Computed values

r2SCAN+rVV10 run on amorphous Si3N4 with 4.3 NH2 and 4.3 NH per nm², carrying the product of N-H* + Ru(EtCp)(NC4H4) → N-Ru(EtCp)* + pyrrole, reaction Ru(EtCp)* + H2 → RuH* + EtCpH, 1.16 nm² supercell (remark: its edge-sharing tetrahedra may be unusually reactive; one patch of a glass that a learned potential made; the precursor's own reaction is doubtful; the slab has a lower form) finished: Ru–H bond length of the newly formed bond in the product = 1.55 Å
r2SCAN+rVV10 run on amorphous WO3 with 4.1 OH per nm² (a model of tungsten's native oxide), carrying the product of O-H* + Ru(cymene)(chd) → O-Ru(chd)(cymene·H)*, reaction Ru(chd)(cymene·H)* + H2 → RuH(chd)* + cymene·H2 (with further changes of bonds), 1.46 nm² supercell (remark: one patch of a glass that a learned potential made; other bonds change too) finished: Ru–H bond length of the newly formed bond in the product = 1.76 Å
r2SCAN+rVV10 run on amorphous HfO2 with 6.7 OH per nm², carrying the product of O-H* + RuCpEt(CO)2 → O-RuEt(CO)2* + CpH, reaction RuEt(CO)2* + H2 → RuH(CO)2* + C2H6, 1.19 nm² supercell (remark: one patch of a glass that a learned potential made; the precursor's own reaction is doubtful) finished: Ru–H bond length of the newly formed bond in the product = 1.54 Å
r2SCAN+rVV10 run on Cu2O(100) with 5.6 bridging OH per nm² (a model of copper's native oxide), carrying the product of O-H* + RuCpEt(CO)2 → O-RuEt(CO)2* + CpH, reaction RuEt(CO)2* + H2 → RuH(CO)2* + C2H6, 1.43 nm² supercell (remark: the precursor's own reaction is doubtful) finished: Ru–H bond length of the newly formed bond in the product = 1.84 Å
r2SCAN+rVV10 run on wurtzite CoO(0001) with 5.7 bridging OH per nm² (a model of cobalt's native oxide), carrying the product of Ru(EtCp)2 → C14H17Ru* + H* (by C-H scission, and then H2O leaves to the gas, taking the surface's OH with it), reaction Ru(EtCp)(C7H8)* + H2 → RuH(C7H8)* + EtCpH, 1.40 nm² cell (remark: other bonds change too; the precursor's own reaction is doubtful) finished: Ru–H bond length of the newly formed bond in the product = 1.79 Å
r2SCAN+rVV10 run on Si(100)-(2×1), with one H on each dimer atom, carrying the product of Si-H* + Ru(dmpd)2 → Si-Ru(dmpd)* + Hdmpd (with further changes of bonds), reaction RuH(dmpd)* + H2 → RuH2* + Hdmpd, 1.18 nm² supercell (remark: other bonds change too; the precursor's own reaction is doubtful) finished: Ru–H bond length of the newly formed bond in the product = 1.56 Å
r2SCAN+rVV10 run on hydroxylated monoclinic ZrO2(-111), with 4.5 bridging OH per nm², carrying the product of O-H* + Ru(cymene)(chd) → O-Ru(cymene)(chd·H)*, reaction Ru(cymene)(chd·H)* + H2 → RuH(cymene)* + chd·H2, 1.33 nm² supercell finished: Ru–H bond length of the newly formed bond in the product = 1.55 Å